First-principles data

(100)-oriented V2GeO6 surface in No. 12, t_film = 13.8 Å / r2SCAN meta-GGA / electronic density of states near the Fermi level (within about 0.2 eV): 0.208 states/eV per atom / near-EF spin polarization: 100 % / maximum site-projected spin moment: 0.980 μ_B
Ni3Cu2 in R-3m / r2SCAN meta-GGA / electronic density of states near the Fermi level (within about 0.2 eV): 0.794 states/eV per atom / near-EF spin polarization: -61.09 % / maximum site-projected spin moment: 0.783 μ_B
(100)-oriented V9Ir surface in No. 12, t_film = 12.0 Å / DFT (PBEsol) / electronic density of states near the Fermi level (within about 0.2 eV): 1.326 states/eV per atom
(100)-oriented AuCuSn3 surface in No. 2, t_film = 7.7 Å / r2SCAN meta-GGA (remark: doubtful) / electronic density of states near the Fermi level (within about 0.2 eV): 0.334 states/eV per atom
Ti2Pt in I4/mmm, (100) surface, 7.8 Å film / r2SCAN+SOC / electronic density of states near the Fermi level (within about 0.2 eV): 0.996 states/eV per atom
(10-11)-oriented Au4Zn surface in No. 166, t_film = 10.0 Å / vdW-DF2 / electronic density of states near the Fermi level (within about 0.2 eV): 0.299 states/eV per atom
Sc3Pt2Ga3 in P-62m, (10-10) surface, 18.3 Å film / DFT (PBEsol) / electronic density of states near the Fermi level (within about 0.2 eV): 0.592 states/eV per atom
BaAg in Pnma, (010) surface, 7.3 Å film / DFT-LDA / electronic density of states near the Fermi level (within about 0.2 eV): 0.669 states/eV per atom
NbW2Mo in No. 216 / HSE12 / electronic density of states near the Fermi level (within about 0.2 eV): 0.337 states/eV per atom / mean carrier speed at the Fermi energy: 9.383 10⁵ m/s
(100)-oriented BaAu2GaGe surface in No. 129, t_film = 9.2 Å / TM / electronic density of states near the Fermi level (within about 0.2 eV): 0.556 states/eV per atom
(001)-oriented YCo4Sn2Ge4 surface in No. 121, t_film = 4.2 Å / DFT-LDA / electronic density of states near the Fermi level (within about 0.2 eV): 0.717 states/eV per atom
(110)-oriented Rh3Ni surface in No. 47, t_film = 6.5 Å / DFT (PBEsol) / electronic density of states near the Fermi level (within about 0.2 eV): 1.838 states/eV per atom / near-EF spin polarization: -2.78 % / maximum site-projected spin moment: 0.579 μ_B
Y3PtAu2In3 in No. 189 / DFT (PBEsol) / electronic density of states near the Fermi level (within about 0.2 eV): 0.466 states/eV per atom
(001)-oriented Ti2Ta2C3 surface in No. 12, t_film = 5.2 Å / rMS-RPBEl / electronic density of states near the Fermi level (within about 0.2 eV): 0.698 states/eV per atom
Ti3V2N4 in C2/m, (001) surface, 12.4 Å film / DFT (PBEsol) / electronic density of states near the Fermi level (within about 0.2 eV): 0.621 states/eV per atom
SrGaN in No. 129 / vdW-DF2 / electronic density of states near the Fermi level (within about 0.2 eV): 0.166 states/eV per atom